Calculated properties

| Compound | System | Method | Remark | Arrhenius activation energy for desorption of the gaseous product at 250 °C [eV] | log10 of the prefactor of desorption of the gaseous product in s⁻¹ at 250 °C | log10(k_des/s⁻¹) of the gaseous product at 250 °C |
|---|---|---|---|---|---|---|
| OH-terminated amorphous HfO2 (6.7 OH nm⁻²) | reaction OH* + BuSH → SBu* + H2O (BuSH = butanethiol), A = 1.19 nm², P = 10 Pa | transition-state theory on r²SCAN+rVV10 | not checked against measurements; one patch of a glass that a learned potential made | 0.89 | 16.5 | 7.9 |